First-principles data

formula	symmetry	functional	result
Sb(HF₂)F₄	C2/m, monoclinic	hybrid DFT (HSE06)	calculated minimum direct energy gap 7.08 eV; calculated electronic band gap Eg with SOC included 6.79 eV; calculated SOC-corrected minimum direct gap 7.09 eV
NaTl₂NpCl₆	C2/m, monoclinic	hybrid DFT (HSE06)	calculated minimum direct energy gap 3.06 eV
La₃NiInS₇	P6₃, hexagonal	hybrid DFT (HSE06)	calculated minimum direct energy gap 3.03 eV
eringaite (Ca₃Sc₂Si₃O₁₂)	-	hybrid DFT (HSE06)	calculated minimum direct energy gap 6.04 eV; calculated electronic band gap Eg with SOC included 6.04 eV